crystal  case  theory  remark  thermodynamic threshold energy at 0 K [eV]
gas-phase electron-impact dissociative ionization e + GaH(OH)2 → Ga(OH)2⁺ + H + 2e  -  r2SCAN-D4//ωB97X-D3(BJ)  not checked against measurements  11.15
dissociative electron ionisation of isolated TiF2(OH) (products: TiF2, OH⁺, 2 e⁻)  -  CCSD(T)//ωB97X-D3(BJ)  not checked against measurements  18.28
gas-phase dissociative ionization e⁻ + SiCl2(SMe2) → SiCl2 + Me2S⁺ + 2 e⁻  -  PBE0-D3(BJ)//ωB97X-D3(BJ)  not checked against measurements  9.32
gas-phase dissociative ionization e⁻ + Al(vinyl)Cl → Al(vinyl)⁺ + Cl + 2 e⁻  -  B2GP-PLYP-D3(BJ)//ωB97X-D3(BJ)  not checked against measurements  11.31
the gas-phase dissociative electron attachment e⁻ + TiEtCl3 → TiCl3 + C2H5⁻  -  r2SCAN-D4//ωB97X-D3(BJ)  not checked against measurements  2.60
gas-phase dissociative ionization e⁻ + n-C4H10 → C2H5⁺ + C2H5 + 2 e⁻  parent molecule: butane  ωB97M-V//ωB97X-D3(BJ)  -  11.68
the gas-phase dissociative ionization e⁻ + SnCl2(NH2) → SnCl2 + NH2⁺ + 2 e⁻  -  ωB97M-V//ωB97X-D3(BJ)  not checked against measurements  12.37
gas-phase dissociative ionization e⁻ + Nb(NtBu)H3 → Nb(NtBu)H2⁺ (rearranged) + H + 2 e⁻  -  ωB97M-V//ωB97X-D3(BJ)  not checked against measurements; unsure, as CCSD(T) disagrees; a ground state's spin is unsure  9.89
the gas-phase dissociative ionization e⁻ + Zn(NEtMe)2 → Zn(NEtMe) + NEtMe⁺ (rearranged) + 2 e⁻  -  PBE0-D3(BJ)//ωB97X-D3(BJ)  not checked against measurements  8.18
gas-phase ion-pair formation e⁻ + GaCl(OEt) → GaCl⁻ + OEt⁺ (rearranged) + e⁻  -  CCSD(T)//ωB97X-D3(BJ)  not checked against measurements  7.64
ion-pair process e⁻ + BF3(NH3) → [BF3]⁻ + [NH3]⁺ + e⁻ (gas phase)  -  ωB97M-V//ωB97X-D3(BJ)  not checked against measurements  11.53
dissociative electron attachment to gas-phase CF3CHFCF3 forming CF3⁻ and CF3CHF  parent molecule: 1,1,1,2,3,3,3-heptafluoropropane  B2GP-PLYP-D3(BJ)//ωB97X-D3(BJ)  not checked against measurements  2.18
the gas-phase ion-pair formation e⁻ + AlHBr → AlH⁺ + Br⁻ + e⁻  -  r2SCAN-D4//ωB97X-D3(BJ)  not checked against measurements  8.03
reaction ReOF5(g) + e⁻ → ReF5⁺(g) + O⁻(g) + e⁻  -  PBE0-D3(BJ)//ωB97X-D3(BJ)  not checked against measurements  13.68
the gas-phase dissociative ionization e⁻ + MoCp2(OMe) → MoCp2 + OCH3⁺ (rearranged) + 2 e⁻  -  ωB97M-V//ωB97X-D3(BJ)  not checked against measurements  9.82
the gas-phase dissociative ionization e⁻ + RuCp → Ru⁺ + Cp + 2 e⁻  -  CCSD(T)//ωB97X-D3(BJ)  not checked against measurements; a large triples correction; an atom's spin-orbit lowering may be too small  10.62
the gas-phase dissociative electron attachment e⁻ + GeMe2(OMe) → GeMe(OMe)⁻ + CH3  -  ωB97M-V//ωB97X-D3(BJ)  not checked against measurements  1.16
gas-phase dissociative electron attachment e⁻ + InH3(NMe3) → InH3⁻ + NMe3  -  CCSD(T)//ωB97X-D3(BJ)  not checked against measurements  0.44
reaction SiF2(OH)(g) + e⁻ → SiF(OH)⁺(g) + F⁻(g) + e⁻  -  ωB97M-V//ωB97X-D3(BJ)  not checked against measurements  10.88
gas-phase electron-impact dissociative ionization e + IrBr2 → IrBr⁺ + Br + 2e  -  B2GP-PLYP-D3(BJ)//ωB97X-D3(BJ)  not checked against measurements  12.23
gas-phase electron-impact dissociative ionization e + ReO2H → Re(O)H⁺ + O + 2e  -  r2SCAN-D4//ωB97X-D3(BJ)  not checked against measurements; a ground state's spin is unsure  15.71
gas-phase ion-pair formation e⁻ + CF3COMe → CF3CO⁻ + CH3⁺ + e⁻  parent molecule: 1,1,1-trifluoroacetone  B2GP-PLYP-D3(BJ)//ωB97X-D3(BJ)  not checked against measurements  12.02
reaction NiBr(NH2)(g) + e⁻ → Ni(NH2)⁺(g) + Br⁻(g) + e⁻  -  r2SCAN-D4//ωB97X-D3(BJ)  not checked against measurements  8.15
dissociative electron ionisation of isolated Ir(CO)(NO) (products: Ir(NO), CO⁺, 2 e⁻)  -  CCSD(T)//ωB97X-D3(BJ)  not checked against measurements; some of this molecule's thresholds have a large triples correction  16.40
gas-phase ion-pair formation e⁻ + RuMeCl3 → RuMeCl2⁺ + Cl⁻ + e⁻  -  B2GP-PLYP-D3(BJ)//ωB97X-D3(BJ)  not checked against measurements; a ground state's spin is unsure  8.22
gas-phase dissociative electron attachment e⁻ + BMe(OtBu) → B(OtBu) + CH3⁻  -  CCSD(T)//ωB97X-D3(BJ)  not checked against measurements  2.17
gas-phase electron-impact dissociative ionization e + RuH(PF3)4 → Ru(PF3)4⁺ + H + 2e  -  B2GP-PLYP-D3(BJ)//ωB97X-D3(BJ)  not checked against measurements  10.40
gas-phase DEA reaction CFClBr2 + e⁻ → CFClBr⁻ + Br  -  CCSD(T)//ωB97X-D3(BJ)  not checked against measurements  0.27
the gas-phase dissociative electron attachment e⁻ + Cp → C5H4 (SMILES [C]1C=CC=C1) + H⁻  parent molecule: cyclopentadienyl radical  PBE0-D3(BJ)//ωB97X-D3(BJ)  not checked against measurements  4.12
O⁻ production by DEA to gas-phase SOF2 with SF2 as the neutral fragment  -  B2GP-PLYP-D3(BJ)//ωB97X-D3(BJ)  not checked against measurements  4.08
gas-phase dissociative ionization e⁻ + Ga(vinyl) → Ga⁺ + C2H3 + 2 e⁻  -  PBE0-D3(BJ)//ωB97X-D3(BJ)  not checked against measurements  8.99
ion-pair process e⁻ + SnCl4(NH3) → [SnCl4]⁻ + [NH3]⁺ + e⁻ (gas phase)  -  PBE0-D3(BJ)//ωB97X-D3(BJ)  not checked against measurements  8.14